We ran transition-state theory on r2SCAN+rVV10 on Mo(CO)6 adsorbed on a full inhibitor layer of methanesulfonic acid (bound by MeSO3H + OH* → CH3SO3* + H2O; 3.4 per nm²) on a-SiO2 (4.1 OH/nm²) (A = 1.45 nm² per cell) (remark: not checked against measurements; one patch of a glass that a learned potential made; the slab has a lower form; with estimated vibrations) and found that its Arrhenius Ea for molecular desorption at 250 °C is 0.51 eV, its log10 of the pre-exponential factor for molecular desorption in s⁻¹ at 250 °C is 16.4, its log10 k_des (k_des in s⁻¹) for desorption of the intact molecule at 150 °C is 10.3, its log10 k_des (k_des in s⁻¹) for desorption of the intact molecule at 250 °C is 11.5 and its log10 k_des (k_des in s⁻¹) for desorption of the intact molecule at 350 °C is 12.3.

When MoCl5 adsorbed on a full inhibitor layer of hexafluoroacetylacetone (enol) (bound by Hhfac → C5HO2F6* + ½ H2; 2.0 per nm²) on bare W(110) slab (A = 1.48 nm² per cell) is calculated with transition-state theory on optB88-vdW//r2SCAN+rVV10 (remark: not checked against measurements; with estimated vibrations), the Arrhenius Ea for molecular desorption at 400 °C is 2.18 eV, the log10 k_des (k_des in s⁻¹) for desorption of the intact molecule at 250 °C is -2.3, the log10 k_des (k_des in s⁻¹) for desorption of the intact molecule at 400 °C is 2.4 and the log10 k_des (k_des in s⁻¹) for desorption of the intact molecule at 550 °C is 5.3.

When tricarbonyl(trimethylenemethane)ruthenium adsorbed on a full inhibitor layer of butylphosphonic acid (bound by BuPO3H2 + OH* → PC4H10O3* + H2O; 3.4 per nm²) on a-TiO2 (4.1 OH/nm²) (A = 1.46 nm² per cell) is calculated with transition-state theory on r2SCAN+rVV10 (remark: not checked against measurements; one patch of a glass that a learned potential made; with estimated vibrations), the Arrhenius Ea for molecular desorption at 250 °C is 0.62 eV, the log10 of the pre-exponential factor for molecular desorption in s⁻¹ at 250 °C is 17.6, the log10 k_des (k_des in s⁻¹) for desorption of the intact molecule at 150 °C is 10.2, the log10 k_des (k_des in s⁻¹) for desorption of the intact molecule at 250 °C is 11.6 and the log10 k_des (k_des in s⁻¹) for desorption of the intact molecule at 350 °C is 12.6.

We ran transition-state theory on HSE06-D3(BJ)//r2SCAN+rVV10 on H2 adsorbed on a full inhibitor layer of (dimethylamino)trimethylsilane (bound by SiMe3(NMe2) + H* → SiC3H9* + C2H7N; 2.7 per nm²) on a-Al2O3 (7.2 OH/nm²) (A = 1.11 nm² per cell) (remark: r2SCAN+rVV10 missed its lab check on layers' densities and losses; one patch of a glass that a learned potential made; the slab has a lower form) and found that its Arrhenius Ea for molecular desorption at 250 °C is 0.05 eV, its log10 k_des (k_des in s⁻¹) for desorption of the intact molecule at 150 °C is 12.0, its log10 k_des (k_des in s⁻¹) for desorption of the intact molecule at 250 °C is 12.1, its log10 k_des (k_des in s⁻¹) for desorption of the intact molecule at 350 °C is 12.2 and its log10 k_des (k_des in s⁻¹) for desorption of the intact molecule at 450 °C is 12.2.

We ran transition-state theory on optB88-vdW//r2SCAN+rVV10 on HfI4 adsorbed on AlN(0001) with 0.75 ML NH2 + 0.25 ML NH3 on the surface Al atoms (A = 1.00 nm² per cell) (remark: not checked against measurements; the polar slab has an unscreened field) and found that its Arrhenius Ea for molecular desorption at 250 °C is 1.42 eV, its log10 k_des (k_des in s⁻¹) for desorption of the intact molecule at 150 °C is 2.5, its log10 k_des (k_des in s⁻¹) for desorption of the intact molecule at 250 °C is 5.7, its log10 k_des (k_des in s⁻¹) for desorption of the intact molecule at 350 °C is 7.9 and its log10 k_des (k_des in s⁻¹) for desorption of the intact molecule at 450 °C is 9.5.

When RuO4 adsorbed on a full inhibitor layer of HCOOH (bound by HCOOH → CHO2* + ½ H2; 5.6 per nm²) on clean TiN (100) facet (A = 1.78 nm² per cell) is calculated with transition-state theory on r2SCAN+rVV10 (remark: not checked against measurements; its electronic state is in doubt; the adsorbed precursor is ionized, so this holds only at about one per cell; with estimated vibrations), the Arrhenius Ea for molecular desorption at 250 °C is 0.84 eV, the log10 of the pre-exponential factor for molecular desorption in s⁻¹ at 250 °C is 15.4, the log10 k_des (k_des in s⁻¹) for desorption of the intact molecule at 150 °C is 5.3, the log10 k_des (k_des in s⁻¹) for desorption of the intact molecule at 250 °C is 7.3 and the log10 k_des (k_des in s⁻¹) for desorption of the intact molecule at 350 °C is 8.6.

When benzotriazole adsorbed on a-HfO2 (6.7 OH/nm²) (A = 1.19 nm² per cell) is calculated with transition-state theory on HSE06-D3(BJ)//r2SCAN+rVV10 (remark: not checked against measurements; one patch of a glass that a learned potential made), the Arrhenius Ea for molecular desorption at 250 °C is 1.60 eV, the log10 k_des (k_des in s⁻¹) for desorption of the intact molecule at 150 °C is -0.6, the log10 k_des (k_des in s⁻¹) for desorption of the intact molecule at 250 °C is 3.1, the log10 k_des (k_des in s⁻¹) for desorption of the intact molecule at 350 °C is 5.5 and the log10 k_des (k_des in s⁻¹) for desorption of the intact molecule at 450 °C is 7.3.

We ran transition-state theory on rev-vdW-DF2//r2SCAN+rVV10 on MoCl5 adsorbed on a full inhibitor layer of isopropanol (bound by iPrOH → C3H7O* + ½ H2; 3.9 per nm²), less one molecule per cell, on bare Mo(110) (1.54 nm² cell) (remark: not checked against measurements; the inhibitors move aside, over an unknown barrier; with estimated vibrations) and found that its Arrhenius Ea for molecular desorption at 400 °C is 4.84 eV, its log10 k_des (k_des in s⁻¹) for desorption of the intact molecule at 250 °C is -28.6, its log10 k_des (k_des in s⁻¹) for desorption of the intact molecule at 400 °C is -18.2 and its log10 k_des (k_des in s⁻¹) for desorption of the intact molecule at 550 °C is -11.6.

When MoCl5 adsorbed on a full inhibitor layer of CF3C2H4SH (bound by CF3C2H4SH + NH2* → C3H4SF3* + NH3; 3.4 per nm²), less one molecule per cell, on amorphous Si3N4 with 4.3 NH2 and 4.3 NH per nm² (1.16 nm² cell) is calculated with transition-state theory on rev-vdW-DF2//r2SCAN+rVV10 (remark: not checked against measurements; one patch of a glass that a learned potential made; the reference layer relaxed to a lower form; the slab has a lower form; with estimated vibrations), the Arrhenius Ea for molecular desorption at 400 °C is 0.86 eV, the log10 k_des (k_des in s⁻¹) for desorption of the intact molecule at 250 °C is 10.0, the log10 k_des (k_des in s⁻¹) for desorption of the intact molecule at 400 °C is 11.9 and the log10 k_des (k_des in s⁻¹) for desorption of the intact molecule at 550 °C is 13.0.

We ran transition-state theory on HSE06-D3(BJ)//r2SCAN+rVV10 on 3-hexyne adsorbed on amorphous WO3 slab with a surface OH density of 4.1 per nm², modeling the native oxide on tungsten (A = 1.46 nm² per cell) (remark: not checked against measurements; one patch of a glass that a learned potential made) and found that its Arrhenius Ea for molecular desorption at 250 °C is 0.72 eV, its log10 k_des (k_des in s⁻¹) for desorption of the intact molecule at 150 °C is 8.3, its log10 k_des (k_des in s⁻¹) for desorption of the intact molecule at 250 °C is 10.0, its log10 k_des (k_des in s⁻¹) for desorption of the intact molecule at 350 °C is 11.1 and its log10 k_des (k_des in s⁻¹) for desorption of the intact molecule at 450 °C is 11.8.

We ran transition-state theory on rev-vdW-DF2//r2SCAN+rVV10 on bis(ethylcyclopentadienyl)ruthenium adsorbed on a full inhibitor layer of (dimethylamino)trimethylsilane (bound by SiMe3(NMe2) + H* → SiC3H9* + C2H7N; 3.9 per nm²) on a-Ta2O5 (4.7 OH/nm²) (A = 1.27 nm² per cell) (remark: not checked against measurements; crowded by its periodic images; one patch of a glass that a learned potential made; the slab has a lower form; with estimated vibrations) and found that its Arrhenius Ea for molecular desorption at 250 °C is 0.64 eV, its log10 k_des (k_des in s⁻¹) for desorption of the intact molecule at 150 °C is 10.6, its log10 k_des (k_des in s⁻¹) for desorption of the intact molecule at 250 °C is 12.1 and its log10 k_des (k_des in s⁻¹) for desorption of the intact molecule at 350 °C is 13.1.

We ran transition-state theory on optB88-vdW//r2SCAN+rVV10 on diethyl sulfide adsorbed on bare Cu(111) (0.88 nm² cell) (remark: not checked against measurements) and found that its Arrhenius Ea for molecular desorption at 250 °C is 0.89 eV, its log10 k_des (k_des in s⁻¹) for desorption of the intact molecule at 150 °C is 6.0, its log10 k_des (k_des in s⁻¹) for desorption of the intact molecule at 250 °C is 8.0, its log10 k_des (k_des in s⁻¹) for desorption of the intact molecule at 350 °C is 9.4 and its log10 k_des (k_des in s⁻¹) for desorption of the intact molecule at 450 °C is 10.3.

When tetrakis(dimethylamido)hafnium adsorbed on clean (111) face of CoSi2 exposing a Si-Co-Si triple layer (A = 1.10 nm² per cell) is calculated with transition-state theory on optB88-vdW//r2SCAN+rVV10 (remark: not checked against measurements), the Arrhenius Ea for molecular desorption at 250 °C is 2.88 eV, the log10 k_des (k_des in s⁻¹) for desorption of the intact molecule at 150 °C is -9.4, the log10 k_des (k_des in s⁻¹) for desorption of the intact molecule at 250 °C is -2.8, the log10 k_des (k_des in s⁻¹) for desorption of the intact molecule at 350 °C is 1.6 and the log10 k_des (k_des in s⁻¹) for desorption of the intact molecule at 450 °C is 4.8.

We ran transition-state theory on optB88-vdW//r2SCAN+rVV10 on trimethylaluminium adsorbed on a full inhibitor layer of butanethiol (bound by BuSH → C4H9S* + ½ H2; 5.7 per nm²) on bare Ru(0001) slab (A = 1.57 nm² per cell) (remark: not checked against measurements; with estimated vibrations) and found that its Arrhenius Ea for molecular desorption at 250 °C is 0.40 eV, its log10 k_des (k_des in s⁻¹) for desorption of the intact molecule at 150 °C is 11.1, its log10 k_des (k_des in s⁻¹) for desorption of the intact molecule at 250 °C is 12.0 and its log10 k_des (k_des in s⁻¹) for desorption of the intact molecule at 350 °C is 12.6.

When HfCl4 adsorbed on a full inhibitor layer of (dimethylamino)trimethylsilane (bound by SiMe3(NMe2) + H* → SiC3H9* + C2H7N; 3.0 per nm²), less one molecule per cell, on hydroxylated (-111) surface of monoclinic ZrO2, with 4.5 bridging OH groups per nm² (A = 1.33 nm² per cell) is calculated with transition-state theory on r2SCAN+rVV10 (remark: not checked against measurements; with estimated vibrations), the Arrhenius Ea for molecular desorption at 250 °C is 2.15 eV, the log10 of the pre-exponential factor for molecular desorption in s⁻¹ at 250 °C is 17.3, the log10 k_des (k_des in s⁻¹) for desorption of the intact molecule at 150 °C is -8.4, the log10 k_des (k_des in s⁻¹) for desorption of the intact molecule at 250 °C is -3.5 and the log10 k_des (k_des in s⁻¹) for desorption of the intact molecule at 350 °C is -0.2.

When bis(ethylcyclopentadienyl)ruthenium adsorbed on a full inhibitor layer of (dimethylamino)trimethylsilane (bound by SiMe3(NMe2) + H* → SiC3H9* + C2H7N; 3.4 per nm²) on a-InGaZnO4 (6.9 OH/nm²) (A = 1.16 nm² per cell) is calculated with transition-state theory on HSE06-D3(BJ)//r2SCAN+rVV10 (remark: not checked against measurements; crowded by its periodic images; one patch of a glass that a learned potential made; the slab has a lower form; with estimated vibrations), the Arrhenius Ea for molecular desorption at 250 °C is 0.66 eV, the log10 k_des (k_des in s⁻¹) for desorption of the intact molecule at 150 °C is 10.4, the log10 k_des (k_des in s⁻¹) for desorption of the intact molecule at 250 °C is 11.9 and the log10 k_des (k_des in s⁻¹) for desorption of the intact molecule at 350 °C is 12.9.

When HfCl4 adsorbed on a full inhibitor layer of butanethiol (bound by BuSH → C4H9S* + H*; 2.5 per nm²) on clean TiC (100) facet (A = 1.21 nm² per cell) is calculated with transition-state theory on r2SCAN+rVV10 (remark: not checked against measurements; with estimated vibrations), the Arrhenius Ea for molecular desorption at 250 °C is 2.50 eV, the log10 of the pre-exponential factor for molecular desorption in s⁻¹ at 250 °C is 17.7, the log10 k_des (k_des in s⁻¹) for desorption of the intact molecule at 150 °C is -12.0, the log10 k_des (k_des in s⁻¹) for desorption of the intact molecule at 250 °C is -6.3 and the log10 k_des (k_des in s⁻¹) for desorption of the intact molecule at 350 °C is -2.5.

We ran transition-state theory on rev-vdW-DF2//r2SCAN+rVV10 on MoCl5 adsorbed on a full inhibitor layer of acetylacetone (enol) (bound by Hacac → C5H7O2* + ½ H2; 2.4 per nm²), less one molecule per cell, on bare Pt(111) slab (A = 1.67 nm² per cell) (remark: not checked against measurements; its electronic state is in doubt; with estimated vibrations) and found that its Arrhenius Ea for molecular desorption at 400 °C is 2.25 eV, its log10 k_des (k_des in s⁻¹) for desorption of the intact molecule at 250 °C is -3.5, its log10 k_des (k_des in s⁻¹) for desorption of the intact molecule at 400 °C is 1.3 and its log10 k_des (k_des in s⁻¹) for desorption of the intact molecule at 550 °C is 4.4.

We ran transition-state theory on r2SCAN+rVV10 on WF6 adsorbed on native-oxide model for ruthenium consisting of a disordered RuO2 layer on Ru(0001) with 3.8 OH per square nanometre (A = 1.57 nm² per cell) (remark: not checked against measurements; includes a rearrangement of the surface; one patch of a glass that a learned potential made) and found that its Arrhenius Ea for molecular desorption at 250 °C is 1.23 eV, its log10 of the pre-exponential factor for molecular desorption in s⁻¹ at 250 °C is 17.5, its log10 k_des (k_des in s⁻¹) for desorption of the intact molecule at 150 °C is 2.8, its log10 k_des (k_des in s⁻¹) for desorption of the intact molecule at 250 °C is 5.6, its log10 k_des (k_des in s⁻¹) for desorption of the intact molecule at 350 °C is 7.5 and its log10 k_des (k_des in s⁻¹) for desorption of the intact molecule at 450 °C is 8.9.

When HfCl4 adsorbed on bare Rh(111) slab (A = 0.99 nm² per cell) is calculated with transition-state theory on optB88-vdW//r2SCAN+rVV10 (remark: not checked against measurements; its electronic state is in doubt; r2SCAN+rVV10's magnetism here may be an artefact), the Arrhenius Ea for molecular desorption at 250 °C is 2.03 eV, the log10 k_des (k_des in s⁻¹) for desorption of the intact molecule at 150 °C is -7.1, the log10 k_des (k_des in s⁻¹) for desorption of the intact molecule at 250 °C is -2.4, the log10 k_des (k_des in s⁻¹) for desorption of the intact molecule at 350 °C is 0.7 and the log10 k_des (k_des in s⁻¹) for desorption of the intact molecule at 450 °C is 2.9.

We ran transition-state theory on rev-vdW-DF2//r2SCAN+rVV10 on AsH3 adsorbed on pristine Ge(100) with tilted dimers in a p(2×2) arrangement (A = 1.28 nm² per cell) (remark: this method missed its lab check on desorption) and found that its Arrhenius Ea for molecular desorption at 250 °C is 0.50 eV, its log10 k_des (k_des in s⁻¹) for desorption of the intact molecule at 150 °C is 9.2, its log10 k_des (k_des in s⁻¹) for desorption of the intact molecule at 250 °C is 10.4, its log10 k_des (k_des in s⁻¹) for desorption of the intact molecule at 350 °C is 11.2 and its log10 k_des (k_des in s⁻¹) for desorption of the intact molecule at 450 °C is 11.7.

We ran transition-state theory on rev-vdW-DF2//r2SCAN+rVV10 on tetrakis(ethylmethylamido)hafnium adsorbed on w-CoO(0001) with a bridging OH density of 5.7 × 10¹⁴ cm⁻² (Co native oxide model) (A = 1.40 nm² per cell) (remark: not checked against measurements; includes a rearrangement of the surface; this method nearly closes the oxide's gap) and found that its Arrhenius Ea for molecular desorption at 250 °C is 1.72 eV, its log10 k_des (k_des in s⁻¹) for desorption of the intact molecule at 150 °C is 3.4, its log10 k_des (k_des in s⁻¹) for desorption of the intact molecule at 250 °C is 7.3, its log10 k_des (k_des in s⁻¹) for desorption of the intact molecule at 350 °C is 10.0 and its log10 k_des (k_des in s⁻¹) for desorption of the intact molecule at 450 °C is 11.9.